First-principles data

Crystal & Symmetry & System & Functional & Remark & Result & observed \\
\hline
YAl₃O₆ (yttrium aluminum oxide) & R3 & [0001] axis strained uniaxially by +2.25% & hybrid DFT (HSE06) & - & mean atomic volume 9.7 Å^3/atom & - \\
Cs2Na2ZrS3Se & P1 & - & DFT-PBEsol & - & conduction-band effective mass 0.56 m0 & - \\
NaNbSe₃ (sodium niobium selenide) & R3̄ & - & SOGGA11 & - & lowest ω_opt(Γ) (< 0 if imaginary) -27.77 cm^-1 & - \\
rhombohedral perovskite potassium niobate & - & - & hybrid DFT (HSE06) & - & theoretical lowest direct bandgap 4.546 eV & - \\
La4Pt2Si5Ge & Fmm2 & - & hybrid DFT (HSE06) & - & ΔE_f -1.08 eV per atom & - \\
CdPSeTe₂ & C2/m & - & r2SCAN+D3(BJ) & - & mean atomic volume 29.0 Å^3/atom & - \\
CuAlSeTe & I212121 & - & HSEsol+SOC & - & mean atomic volume 24.0 Å^3/atom & - \\
Mn3Co4Ge & I4/mmm & -0.8% biaxial strain in the (100) plane & DFT (r2SCAN) & without LO-TO splitting & top zone-centre optical mode 315 cm^-1 & - \\
CaY₂InS (calcium yttrium indium sulfide) & P4/mmm & - & DFT-PBEsol & without LO-TO splitting & top zone-centre optical mode 438 cm^-1 & - \\
selenium (Se) & P3₁21 & shear strain of +2.25% between the [112̄0] and [0001] directions & HSE06+D3(BJ) & - & theoretical band gap 1.08 eV & unstrained Se (hexagonal, P3121): band gap = 1.77 eV \\
AgTaCl6 & R-3 & - & hybrid DFT (HSE06) & - & unit-cell parameter a 6.498 Å; length of lattice vector c 17.61 Å; volumetric mass density 3.881 g/cm3; average nearest-neighbor distance 2.410 Å; distance from chlorine to the closest atom in its first coordination shell 2.355 Å; distance from chlorine to the furthest atom in its first coordination sphere 2.355 Å & - \\
titanium monosulfide (TiS) & Pnma & constrained to the TiSe lattice & PBEsol+DMFT & - & highest long-lived on-site d-electron moment in the paramagnetic (PM) phase 0.251 μB; largest instantaneous d-shell magnetic moment 1.613 μB; quasiparticle mass enhancement 1.359 & - \\
intermetallic TiPd₇ & Fm3̄m & - & hybrid DFT (HSE06) & - & mean atomic volume 14.8 Å^3/atom & - \\
LiCuIn2TeSe3 & Cm & - & hybrid DFT (HSE06) & - & highest zone-center phonon frequency of the computed cell 344.6 cm^-1; mixing energy relative to LiCuIn₂Te₄ and LiCuIn₂Se₄ in the I4̄2m structure 8.094 meV per atom & - \\
FrCdCl3 & Pm-3m & +2.25% shear strain between [110] and [001] & hybrid DFT (HSE06) & - & theoretical band gap 3.09 eV & - \\
InGeSb & R3̄m & - & DFT (r2SCAN) & without LO-TO splitting & top zone-centre optical mode 229 cm^-1 & - \\
cubic cesium cadmium chloride & - & (001) plane strained biaxially by +4.5%, remaining dimensions unchanged & PBEsol+D3 & - & energy difference ΔE with respect to the unstrained lattice 26.18 meV per atom; half-trace of the in-plane stress tensor (compression negative) 3.223 GPa & - \\
ordered Mg₀.₂₅Cd₀.₇₅O & P4̄3m & - & HLE16 & - & theoretical lowest direct bandgap 2.202 eV & - \\
LaMn₂Ge₂N & Cmmm & +1% biaxial strain parallel to (001) & DFT-PBEsol & - & theoretical band gap 0.00 eV & - \\
ZrTiSe2S4 & Pm & - & rVV10 & - & bulk elastic modulus 42 GPa & - \\
Mg₃SrO₄ (magnesium strontium oxide) & Cmmm & - & hybrid DFT (HSE06) & - & mean atomic volume 11.3 Å^3/atom & - \\
intermetallic Ru₂Al₃ & I4/mmm & [100] axis strained uniaxially by +2% & DFT (r2SCAN) & without LO-TO splitting & top zone-centre optical mode 419 cm^-1 & - \\
ScYAl2N4 & P2/m & - & DFT (r2SCAN) & - & transverse wave speed c_T in a polycrystalline solid 5.236 km/s; elastic Debye temperature θ_D 786.7 K & - \\
MgCu₂SiS₂TeSe & P1 & - & hybrid DFT (HSE06) & doubtful: it includes the strain energy of another functional's geometry & mixing energy relative to MgCu₂SiS₂Se₂ and MgCu₂SiS₂Te₂ in the C2 structure 6.635 meV per atom & - \\